Calculated properties

Formula & System & Functional & Remark & Effective coordination number in cation layer 1 (counted from the surface, mean of both faces) & Effective coordination number in cation layer 2 (counted from the surface, mean of both faces) & Effective coordination number in cation layer 3 (counted from the surface, mean of both faces) & Effective coordination number in cation layer 4 (counted from the surface, mean of both faces) & Effective coordination number in cation layer 5 (counted from the surface, mean of both faces) \\
\hline
10-cation-layer free-standing (11$\bar{2}$0) slab of hexagonal wurtzite ZnO (P63mc) & with 1 × (O replaced by 2 Cl) on each face per 29 Å² cell & r2SCAN+rVV10 & not checked against measurements & 3.9 & 3.9 & 4.0 & 4.0 & 4.0 \\